Calculations on the W_Ge defect in zinc-blende Ge₀.₅Si₀.₅ (space group F-43m) (ordered model, neutral, 2 unpaired electrons, 1e20 defects/cm³) with r²SCAN + T-matrix and Boltzmann transport (remark: this method missed its lab check; leaves out scattering by the defect's spin or reorientation; the real, disordered material conducts heat much less well) yield a lattice thermal conductivity at 300 K (free paths limited by boundaries to 20 nm) of 7.42 W/(m K), a lattice thermal conductivity at 300 K (free paths limited by boundaries to 100 nm) of 14.4 W/(m K) and a lattice thermal conductivity at 300 K (free paths limited by boundaries to 1000 nm) of 23.9 W/(m K).
Calculations on the Bi_In defect in bixbyite In₂O₃ (space group Ia-3) (in its lowest form at each charge) with DD-r²SCAN (remark: not checked against measurements) yield a transition level above valence band (+1/0) of 2.30 eV, a pressure coefficient of the transition level's height above the valence band (+1/0) of 21 meV/GPa and a pressure coefficient of the transition level's depth below the conduction band (+1/0) of 15 meV/GPa.
With DD-PBE0 + transition-state theory with r²SCAN prefactors, we obtain for interstitial H in amorphous InGaZnO4 of low density (4.75 g/cm³) (168-atom sample no. 6) (remark: a learned potential made the glass; the activation energy is too high, to judge by measurements) a log10 of the defect's diffusivity in cm²/s (charge +1, at 100 °C) of -21.9, a log10 of the defect's diffusivity in cm²/s (charge +1, at 200 °C) of -17.7, a log10 of the defect's diffusivity in cm²/s (charge +1, at 300 °C) of -14.9 and a log10 of the defect's diffusivity in cm²/s (charge +1, at 400 °C) of -12.9.
Calculations on the initial uptake of SiCl4 with no inhibitor on bare Si(100), with buckled dimers (p(2×2)) versus dried amorphous SiO2, with strained, exposed Si and 1.4 free OH per nm² (precursor at 10 Pa) with transition-state theory on HSE06-D3(BJ)//r²SCAN+rVV10 (no better than guessing on published processes) (remark: r2SCAN+rVV10 missed its lab check on sticking probabilities; first steps on ideal surfaces, not a film's selectivity; one patch of a glass that a learned potential made; the limits are for a further step that takes 1 s or no time; the slab has a lower form; this approach missed its lab check on selectivity; uptake on bare Si may be too low) yield a lower limit of log10 of the uptake rate on bare Si over that on dried SiO2 (400 °C) of 3.1, a lower limit of log10 of the uptake rate on bare Si over that on dried SiO2 (500 °C) of 2.8, a lower limit of log10 of the uptake rate on bare Si over that on dried SiO2 (600 °C) of 2.6, a upper limit of log10 of the uptake rate on bare Si over that on dried SiO2 (400 °C) of 4.5, a upper limit of log10 of the uptake rate on bare Si over that on dried SiO2 (500 °C) of 4.8 and a upper limit of log10 of the uptake rate on bare Si over that on dried SiO2 (600 °C) of 4.3.
Calculations on the gas-phase reaction e + MoCl(CO)₂ → CO⁺ + MoCl(CO) + 2e with r²SCAN-D4//ωB97X-D3(BJ) (remark: not checked against measurements; a ground state's spin is unsure) yield a thermochemical threshold energy at 0 K of 15.36 eV.
With DD-r²SCAN, we obtain for the Ge_N defect in wurtzite AlN (net spin 1 μB at charge 0 and 0 μB at charge -1) (remark: such values missed their lab check) a vertical emission energy if radiative (electron capture at charge 0) of 2.43 eV, a vertical photoionization energy (electron release from charge -1) of 3.90 eV, a vertical emission energy if radiative (hole capture at charge -1) of 2.75 eV and a vertical photoionization energy (hole release from charge 0) of 4.22 eV.
With PBEsol + Landauer transport, we obtain for the Σ7 (321) twin boundary in B20 CoSi (remark: the same calculation in r2SCAN missed its lab check on pure metals' clean boundaries; sensitive to the cell, as the crystal has few channels; its magnetic state is unsure) a specific resistance of one spin channel alone (spin up) of 67.4 fΩ m² and a specific resistance of one spin channel alone (spin down) of 57.9 fΩ m².
With LDA on rescaled PBEsol geometries, we obtain for the [1-11]-oriented step edge on the (110) face of W (space group Im-3m) (unreconstructed, one layer high, from the vicinal (4 3 -1) surface with terraces 9.0 Å wide) (remark: such dipoles came out smaller than the few measured ones) a step dipole moment per period (positive if it lowers the work function) of 0.163 D.
Calculations on dissociative ionization of gas-phase VF₄ by electron impact to give VF₃⁺ + F + 2e⁻ with ωB97M-V//ωB97X-D3(BJ) (remark: not checked against measurements; a structure keeps a stray imaginary mode) yield a thermochemical threshold energy at 0 K of 14.73 eV.
Calculations on an N dangling bond (backed by two Ga and one Al) near the interface of Si3N4 on the polar faces of Al0.25Ga0.75N (0.8 Å into the Al0.25Ga0.75N from interface 2, the N face, (000-1), of Al0.25Ga0.75N against Si3N4, total charge 0, reaction: N• + H2 → N-H + H) with HISS (remark: one path at one site in one model; the released atom ends up bonded, not free; not checked against measurements) yield an energy of the initial state relative to the neutral dangling bond alone and H2 in the gas of 0.13 eV, an energy of the final state relative to the neutral dangling bond alone and H2 in the gas of -0.34 eV and a reaction energy from separated reactants to separated products of -0.37 eV.
Calculations on the gas-phase dissociative ionization e⁻ + ReOCl2 → ReCl2⁺ + O + 2 e⁻ with r²SCAN-D4//ωB97X-D3(BJ) (remark: not checked against measurements) yield a thermochemical threshold energy at 0 K of 15.45 eV.
With r²SCAN+rVV10, we obtain for a C atom (in C13H17HfO; bonded to 3 H and C; 6.1 Å above the adsorbate-free surface's top heavy atom) of the adsorbed product of the step Si-H* + Hf(MeCp)2Me(OMe) → Si-Hf(MeCp)2(OMe)* + CH4 on H-terminated Si(100)-(2×1) (one H per dimer atom) (coverage 0.85 per nm²) (remark: the product may have lower forms) a bond length C-H of 1.09 Å and a bond length C-C of 1.49 Å.
With transition-state theory on ωB97M-V//r²SCAN+rVV10, we obtain for HfCl4 adsorbed on a full inhibitor layer of aniline (bound by aniline → C6H6N* + H*; 1.4 per nm²), less one molecule per cell, on dried non-crystalline SiO₂ featuring exposed, strained Si sites and free OH groups at an areal density of 1.4 nm⁻² (1.45 nm² cell) (remark: not checked against measurements; one patch of a glass that a learned potential made; the slab has a lower form; with estimated vibrations) a Arrhenius activation energy of molecular desorption (250 °C) of 1.39 eV, a log10 of the rate constant of molecular desorption in s⁻¹ (150 °C) of 1.0, a log10 of the rate constant of molecular desorption in s⁻¹ (250 °C) of 4.2 and a log10 of the rate constant of molecular desorption in s⁻¹ (350 °C) of 6.3.
Calculations on gaseous ZrF4(NH3)⁻ (doublet, anion of: amminetetrafluorozirconium) with ωB97X-D3(BJ) (remark: the ion is at best metastable) yield a largest F-Zr-N angle of 166 degrees.
Calculations on a single Co adatom on Co(0001) at −3% biaxial strain with transition-state theory on RPBE (remark: not checked against measurements; only a scale, as the barrier is under 3 kT) yield a rate per path of hopping in the easiest direction (250 °C) of 2.2e+11 s⁻¹ and a rate per path of hopping in the easiest direction (400 °C) of 3.7e+11 s⁻¹.
With r²SCAN, we obtain for an O atom (bonded to 1 In and 3 Zn; 3.96 Å from the defect) at interstitial H (charge -1; as a hydroxyl; nearest metals Ga at 2.5 Å, In at 2.7 Å, Ga at 2.8 Å, In at 3.0 Å and Zn at 3.1 Å) in amorphous In-Ga-Zn oxide (In:Ga:Zn = 1:1:2) (remark: not checked against measurements; a learned potential made the glass; the structure isn't a minimum in HSE06; metals trap two of the electrons, and in HSE06 such forms are almost never as stable as charge +1; includes a lasting rearrangement of the glass; without the cell's charged background, about 0.2 eV higher per unit of positive charge; with the core hole its sign may differ) an initial-state O 1s binding-energy shift (relative to its element's mean in the defect-free film) of 0.29 eV and an initial-state O 1s binding-energy shift (relative to the same atom without the defect) of -0.06 eV.
With RPBE, we obtain for interstitial B at a Σ5 (310)[001] symmetric tilt grain boundary in C1-structured NiSi₂ (one solute atom per 0.92 nm²) (remark: not checked against measurements; the fracture surfaces are metastable; the cut leaves faces that lie above the crystal's plain ones) a Rice-Wang change in the work of separation per solute atom (negative if embrittling) (solute at its most stable site on either fracture surface) of -0.01 eV.
Calculations on the Li_Zr defect in monoclinic ZrO₂ (in its lowest form at each charge) with HSE (remark: not checked against measurements) yield a transition level above valence band (-1/-3) of 1.73 eV, a pressure coefficient of the transition level's height above the valence band (-1/-3) of 12 meV/GPa and a pressure coefficient of the transition level's depth below the conduction band (-1/-3) of -16 meV/GPa.
With ωB97M-V//ωB97X-D3(BJ), we obtain for the gas-phase dissociative ionization e⁻ + BH2(NHtBu) → BH2⁺ + NHtBu + 2 e⁻ (remark: not checked against measurements) a thermochemical threshold energy at 0 K of 14.06 eV.
With LC-ωPBE-D3(BJ)/SMD//B3LYP-D4, we obtain for the aqueous oxidation of the Si-Si bond of SiH(OH)-SiH2 in the ring SiH(OH)(SiH2)3 (a cluster model of amorphous silicon) by HO2⁻ (3 further explicit waters, etchant at 1 mol/L, multistep oxidation) (remark: this method missed its lab check; the change with temperature is unreliable) a log10 of the Eyring rate per bond in s⁻¹ (80 °C, 1 mol/L of etchant) of 8.5.
Calculations on interstitial F in monoclinic HfO2 (space group P21/c) (net spin 1 μB at charge 0 and 0 μB at charge -1, in a metastable form at charge -1) with HSE06 + one-dimensional multiphonon theory (remark: the host also self-traps holes; from an extrapolated curve; such values missed their lab check badly, and real capture can be far faster) yield a direct multiphonon capture cross-section at 300 K (hole capture at charge -1) of 1.2e-14 cm², a direct multiphonon capture cross-section at 150 K (hole capture at charge -1) of 2.4e-14 cm², a direct multiphonon capture cross-section at 450 K (hole capture at charge -1) of 7.6e-15 cm², a direct multiphonon capture coefficient at 300 K (hole capture at charge -1) of 7.9e-08 cm³/s and an activation energy of the capture cross-section near 300 K (hole capture at charge -1) of -0.03 eV.
With RPBE//rev-vdW-DF2, we obtain for MoO2I2 adsorbed on Si-terminated Mo3Si(110) (remark: the same calculation in rev-vdW-DF2 missed its lab check) an adsorption energy (negative if bound) of -1.78 eV and a formation energy (against Mo(s), HI(g), H2O(g) and H2(g)) of -2.61 eV.
Calculations on the Fe + Lu system (two neutral atoms in free space) (lowest electronic state found, classical scattering by the repulsive part of the potential, by centre-of-mass energy) with scalar-relativistic PBE0 (remark: not checked against measurements) yield a momentum-transfer cross section (at 100 eV) of 3.78 Å², a momentum-transfer cross section (at 300 eV) of 2.51 Å², a momentum-transfer cross section (at 1000 eV) of 1.49 Å² and a momentum-transfer cross section (at 3000 eV) of 0.828 Å².
With LAK on r²SCAN geometries, we obtain for a Ga atom (neighbours O at 1.83, 1.84 and 1.91 Å; H at 1.73 Å; nearest metal Zn at 2.76 Å; 1.73 Å from the defect) at an O vacancy holding one H (charge 0; as H on metal; the missing O was bonded to 2 Ga and 1 Zn; nearest metals Ga at 1.8 Å, Ga at 2.0 Å, Zn at 2.4 Å, Ga at 3.6 Å and Ga at 3.7 Å) in Ga-Zn-O in the amorphous phase (Ga:Zn at. ratio 1:1) (remark: a learned potential made the glass; this form is never the stable one in HSE06) a net s spin on the atom (in its PAW sphere) of 0.004 electrons, a net p spin on the atom (in its PAW sphere) of 0.015 electrons and a net d spin on the atom (in its PAW sphere) of 0.016 electrons.
Calculations on an isolated slab with 3 metal-atom layers built from bulk P21/c Hf₀.₅Zr₀.₅O₂ in the (-111) orientation (Hf and Zr in alternate planes, with 4 × (O replaced by 2 F) on each face per 44 Å² cell) with r²SCAN+rVV10 (remark: not checked against measurements; the k-mesh can miss a band edge) yield an ionisation energy (mean of both faces) of 9.98 eV, an electron affinity (mean of both faces) of 5.10 eV and a computed band gap (counting any surface states) of 4.88 eV.
With LAK on r²SCAN geometries, we obtain for an O atom (of a hydroxyl; neighbours In at 2.15 Å (which has 6 O), In at 2.24 Å (6 O), In at 2.39 Å (5 O); H at 0.981 Å; 0.98 Å from the defect) at interstitial H (charge +1; as a hydroxyl; nearest metals Ga at 2.6 Å, In at 2.6 Å, Ga at 2.7 Å, In at 2.8 Å and In at 3.0 Å) in In-Ga-Zn oxide (amorphous, 2:3:1 metal atomic ratio) (remark: such values missed their lab check; a learned potential made the glass) a quadrupole coupling C_Q of ¹⁷O of -5.64 MHz and a field-gradient asymmetry η of 0.04.
Calculations on Pt(111) with adsorbed N2H4 with rev-vdW-DF2 yield a zero-point energy change on adsorption of 0.09 eV, a net Bader charge on the adsorbate of 0.35 e, a work function change on adsorption (one adsorbate per 1.29 nm²) of -0.67 eV and a highest harmonic wavenumber of the adsorbate of 3385 cm-1.
With RPBE//r²SCAN+rVV10, we obtain for the reaction F* + H* → HF(g) (recombinative desorption) at an atom of a step's edge and a top atom bonded to it (Si-F and C-H) on otherwise H-terminated 4H-SiC(000-1) with bilayer steps (2.62 nm² cell) (remark: r2SCAN+rVV10 missed its lab check on barriers; the saddle may be that of another motion) an activation barrier of 3.59 eV, a reverse barrier (from the adsorbed products) of -0.01 eV and an overall barrier (largest rise from any state to a later one, desorption included) of 3.74 eV.
With B2GP-PLYP-D3(BJ)//ωB97X-D3(BJ), we obtain for the gas-phase dissociation GeCp(OH) → Ge(OH) + Cp (remark: not checked against measurements) a bond dissociation energy at 0 K of 2.92 eV.
With HSE06 ΔSCF, we obtain for an O atom (bonded to 2 Si at 1.58 to 1.84 Å with an angle of 115°; 1.8 Å from the defect's centre; 3.0 Å into the amorphous SiO2 from the interface at the Si face (0001) of 4H-SiC) at a Si dangling bond (backed by three O) (charge -1; 4.7 Å into the amorphous SiO2 from the interface at the Si face (0001) of 4H-SiC) in a stack of 4H-SiC slab with SiO₂-covered polar surfaces (remark: atoms' shifts narrowly missed their lab check; one small model of the interface) a core-level O 1s binding-energy shift (relative to the same atom without the defect) of -2.51 eV.
With ωB97M-V/SMD//B3LYP-D4, we obtain for H₃PO₄-mediated Si–O bond hydrolysis in SiF₃–OSi(OH)₂F (SiO₂ cluster model) in water (3 further explicit waters, etchant at 1 mol/L, associative path) (remark: this method missed its lab check) an electronic energy of the reactant complex relative to the separated reactants of -60.4 kJ/mol, an electronic energy of the first intermediate relative to the separated reactants (adduct) of -62.5 kJ/mol, an electronic energy of the second transition state relative to the separated reactants (H transfer) of -43.6 kJ/mol, an electronic energy of the second intermediate relative to the separated reactants (adduct) of -62.9 kJ/mol, an electronic energy of the third transition state relative to the separated reactants (Si-O breaks and H transfer) of -37.5 kJ/mol and an electronic energy of the product complex relative to the separated reactants of -42.8 kJ/mol.
Calculations on gaseous CoCp(CO) (name: carbonyl(cyclopentadienyl)cobalt) with binary-encounter-Bethe (BEB) theory on Hartree-Fock orbitals with an ωB97M-V threshold (remark: not checked against measurements; Hartree-Fock's electronic state may differ from DFT's) yield a total electron-impact ionization cross section at 50 eV of 14.0 Å², a total electron-impact ionization cross section at 70 eV of 15.3 Å², a total electron-impact ionization cross section at 100 eV of 15.3 Å², a total electron-impact ionization cross section at 200 eV of 12.9 Å², a total electron-impact ionization cross section at 500 eV of 7.97 Å² and a total electron-impact ionization cross section at 1000 eV of 4.97 Å².